DFT results

crystal & space group & system & method & remark & result \\
\hline
4H-SiC & P6$_3$mc, no. 186 & $\mathrm{Mg_{Si}}$–$\mathrm{H_{i}}$ center, quasi-cubic Si site, spin moment 1 μB in charge state 0 and 0 μB in charge state -1 & r2SCAN & such energies were too low in their lab check & vertical emission energy for radiative electron capture at charge state 0 1.95 eV; vertical absorption energy for exciting an electron from the defect at charge -1 to the conduction band 2.36 eV; photon energy of vertical emission on hole capture at charge -1, if radiative 0.25 eV; vertical optical transition energy for hole ionization at q = 0 0.65 eV \\
monoclinic HfO2 & P21/c & Ti on Hf's site next to interstitial N, net spin 1 μB at charge +2 and 0 μB at charge +1 & HSE06 & a lower electronic state was found; the host also self-traps holes; such energies were too low in their lab check & photon energy of vertical emission on hole capture at charge +1, if radiative 0.11 eV; vertical optical transition energy for hole ionization at q = +2 4.20 eV \\
corundum (Al$_2$O$_3$) & - & $\mathrm{Mg_{Al}}$–$\mathrm{H_{i}}$ center, spin-polarized, total moment 1 μB at charge state +1 and 0 μB at charge state 0, not the lowest-energy structure but a metastable one at charge state +1 & HISS & one charge is never the lowest (negative U); such values missed their lab check & vertical emission energy for radiative electron capture at charge state +1 6.80 eV; vertical optical transition energy for hole ionization at q = +1 2.65 eV \\
monoclinic ZrO$_2$ & P2$_1$/c, no. 14 & point defect $\mathrm{Ba_{Zr}}$, net magnetization 1 μB (q = -1), 0 μB (q = -2) & HISS & one charge is never the lowest (negative U); the host also self-traps holes; such values missed their lab check & photon energy of vertical emission on hole capture at charge -2, if radiative 0.48 eV; vertical optical transition energy for hole ionization at q = -1 3.72 eV \\
rutile (TiO$_2$) & - & point defect $\mathrm{Rh_{Ti}}$, total magnetization 2 μB (charge +1) and 1 μB (charge 0), defect in a metastable atomic configuration at charges +1 and 0 & HSE06 & depends on the cell's size; the host also self-traps holes; such energies were too low in their lab check & photon energy of vertical emission on hole capture at charge 0, if radiative 0.12 eV; vertical optical transition energy for hole ionization at q = +1 1.54 eV \\